Calculated properties

With r²SCAN+rVV10, we obtain for HCl adsorbed on the clean TiC(100) surface (coverage 0.82 per nm², reacted: split into Cl (on Ti) and H (on C), 1 Cl-H bond opened) a shortest Cl(adsorbate)-Ti(surface) bond length of 2.53 Å and a shortest H(adsorbate)-C(surface) bond length of 1.09 Å. Calculations on MoCl5 adsorbed on bare TiN(100) (coverage 0.86 per nm², intact) with r²SCAN+rVV10 yield a shortest Cl(adsorbate)-Ti(surface) bond length of 2.43 Å, a shortest Mo(adsorbate)-N(surface) bond length of 2.24 Å and a largest Mo-Cl bond length change, adsorbed minus free molecule of 0.224 Å. Calculations on Cl2 adsorbate on the clean (0001) surface of titanium (coverage 0.84 per nm², reacted: split into 2 × Cl (on Ti), 1 Cl-Cl bond opened) with rev-vdW-DF2 (remark: the program warned about an electronic state) yield a shortest Cl(adsorbate)-Ti(surface) bond length of 2.46 Å. Calculations on atomic Cl adsorbed on Si-terminated C54-TiSi2(111) precovered with 17.6 Ti per nm² (A = 1.36 nm²) with rev-vdW-DF2 (remark: the program warned about an electronic state) yield a shortest adsorbate-to-substrate Cl–Ti bond distance of 2.43 Å. With r²SCAN+rVV10, we obtain for SiHCl3 on bare TiO2 anatase (101) (not dissociated, surface concentration 0.86E14 cm-2) (remark: at best metastable, as a reacted form is lower in r2SCAN+rVV10) a shortest Cl(adsorbate)-Ti(surface) bond length of 2.97 Å, a largest Si-Cl bond length change, adsorbed minus free molecule of 0.024 Å and a largest Si-H bond length change, adsorbed minus free molecule of -0.006 Å.